First-principles data

With PET-OMat-S (machine-learned potential), we obtain for ordered Cd0.2Zn0.8Te [I-4] a bulk modulus K of 41 GPa.